Computed values

Crystal  Symmetry  System  Theory  Remark  Result
ZnTe  F-43m  Si on Zn's site, neutral, Si relaxed off the site, like an interstitial beside a vacancy, 1e20 defects/cm³  HSE06 (partly with r²SCAN force constants) + T-matrix and Boltzmann transport  the same calculation in r2SCAN missed its lab check  mode-averaged phonon-defect scattering rate at ν = 0.5 THz 0.20 ns⁻¹; mode-averaged phonon-defect scattering rate at ν = 1 THz 6.5 ns⁻¹; mode-averaged phonon-defect scattering rate at ν = 1.5 THz 53 ns⁻¹; mode-averaged phonon-defect scattering rate at ν = 2 THz 65 ns⁻¹
baddeleyite-type hafnia  -  fluorine-barium pair (F(O)–Ba(Hf)), on the O site with 3 Hf neighbours at a mean 2.08 Å, net spin 1 μB at charge -2 and 0 μB at charge -3  HISS  it has rearranged away from the named sites; one charge is never the lowest (negative U); such barriers missed their lab check, and real ones can be far lower  electron capture barrier Eb (classical, CCD, initial charge state q = -2) 0.11 eV; Marcus barrier for electron capture in charge state -2 0.11 eV
the reaction cyclo[C(CH3)CH2CH2CH2CH2]* → cyclo[C(CH3)CH2CH2CH2CH]* + H* on Sc/Si-terminated ScSi(010) (axes c < a < b)  -  -  r²SCAN+rVV10//rev-vdW-DF2  not checked against measurements  ΔE_rxn (species adsorbed separately) 0.26 eV
a Si vacancy near the interface of SiO2 on Si0.5Ge0.5(001) strained to Si  -  2.2 Å into the Si0.5Ge0.5 from interface 1, at a site bonded to 2 Ge + 2 Si  r2SCAN  one site in one model; one charge is only metastable; the same calculation in HSE06 missed its lab check  thermodynamic charge transition level ε(-1/-2) referenced to the Si0.5Ge0.5 valence band maximum 0.50 eV
thermal (plasma-free) ALD of Ir on Ir(100), Ir(acac)(CO)2 + B2H6 chemistry  -  doses: 10 Pa for 2 s then 100 Pa for 10 s, with 5 s purges, acac: acetylacetonate  a mean-field microkinetic model on r²SCAN+rVV10//rev-vdW-DF2 (worse than guessing on published processes)  this model missed its lab check; the model has no sink for the precursor's carbon, so any that stays limits growth; saturation is unsure, as dense layers rebuild the surface; no growth of Ir, with solid B6O favoured; that may be false, as this functional puts deposition too far uphill  net Ir atom uptake per ALD cycle at 100 °C 0.00 atoms/nm²
Zr substituting for Al at the Σ5 (310)[001] symmetric tilt grain boundary in CsCl-type RhAl  -  one solute atom per 0.84 nm²  r2SCAN  not checked against measurements  free-surface minus interface segregation energy per solute atom (Rice-Wang, negative = embrittling), with the solute at its as-cleaved surface site 0.24 eV; segregation-induced change in ideal work of fracture per unit area, solute staying at its as-cleaved site 0.05 J/m^2; ΔE_seg,surf vs substitutional site in bulk RhAl, as-cleaved solute position, negative if bound -0.96 eV
bixbyite In2O3  Ia-3  Y on In's site, C2-symmetric In site, charge +2, no free-carrier scattering, 1e20 defects/cm³  HSE06 (partly with r²SCAN force constants) + T-matrix and Boltzmann transport  the same calculation in r2SCAN missed its lab check on dopants that give free carriers; the defect's scattering is probably a little low  300 K lattice thermal conductivity with phonon MFPs boundary-limited to 20 nm 3.39 W/mK; 300 K lattice thermal conductivity with phonon MFPs boundary-limited to 100 nm 5.41 W/mK; 300 K lattice thermal conductivity with phonon MFPs boundary-limited to 1000 nm 8.90 W/mK
wurtzite AlN co-doped with 25% Mg and 25% Hf on the cation sublattice, with the dopants filling adjacent basal planes one after another  -  stress-free, Al24Mg12Hf12N48 cell, single domain  HSE06  the same calculation in r2SCAN+rVV10 missed its lab check  piezoelectric tensor component d33 10.9 pm/V; piezoelectric tensor component d31 -4.6 pm/V; piezoelectric tensor component d15 -5.8 pm/V; piezoelectric strain coefficient d33,f of a laterally clamped film, along c 6.34 pm/V
dissociation of adsorbed WOCl4 into adsorbed WOCl3 and Cl on I-covered, Si-terminated tetragonal WSi2(112) (5.6 I nm⁻²)  -  1.24 nm² cell  rev-vdW-DF2  this method missed its lab check on clean surfaces' barriers; the layer has a lower arrangement that the search missed; the barrier may be too high, as the path starts above the reactants' lowest state; the saddle has no imaginary mode on a rigid slab; the surface itself rearranges; the layer rearranges into a higher form than its reference, and a lower one may exist; may include a further rebuilding of the surface; any barrier to entering the layer is left out  TS energy vs. gas-phase reactant 0.10 eV
SiHI2 on the Si-terminated PtSi(011) surface (axes b < a < c) with a precoverage of 6.3 Cl per nm²  -  1.58 nm² cell  RPBE//rev-vdW-DF2  the same calculation in rev-vdW-DF2 missed its lab check on clean surfaces  formation energy relative to HI(g), SiH4(g) and H2(g) 0.47 eV; ΔΔE_ads vs. clean surface (positive = weaker binding) 2.33 eV
single Rh atom adsorbed on Pt(111)  -  -  r²SCAN+rVV10  -  nearest Pt neighbor distance in the transition-state geometry of the most favorable hop 2.47 Å; saddle-point height over the outermost atom of the clean surface, lowest-energy hopping path 1.86 Å; Bader charge at the saddle point of the lowest-barrier hop 0.31 e; abs(μ_spin) on the adatom (Hirshfeld, easiest-hop saddle) 1.48 μB
amorphous Ga-Zn-O with Ga:Zn = 2:1  -  Ga atom (bonded to 4 O; 3.99 Å from the defect) at interstitial H (charge -1; as a hydroxyl; nearest metals Zn at 2.3 Å, Ga at 2.4 Å, Ga at 2.5 Å, Zn at 2.6 Å and Ga at 3.3 Å)  r2SCAN  not checked against measurements; a learned potential made the glass; it may ionize in a larger cell; metals trap two of the electrons; without the cell's charged background, about 0.2 eV higher per unit of positive charge; with the core hole its sign may differ  initial-state Ga 1s binding energy relative to the average for gallium in the defect-free film 0.45 eV; Ga 1s binding energy shift in the initial-state approximation, relative to the same atom without the defect 0.08 eV